Simulation summary

formula	space group	functional	theoretical Eg [eV]
Sc7Ga(AsO4)8	P-4m2	G0W0 with spin-orbit coupling	5.64
Na3Bi3Se4S2	P-3m1	HSE	1.43
Nb2PS2	P6_3/mmc	r2SCAN+rVV10	0.00
ordered Sr1.5Ca1.5ScIrO6	R32	HSE	3.89
In4Ga8O15(AsO4)2	P321	HSE	2.72
Li4TaSb11O32	Fmmm	HSE	2.69
SiTe2	I-42d	DD-RSH-CAM with spin-orbit coupling	1.51
Mg2Rh3Sb2	R3m	r2SCAN+rVV10	0.00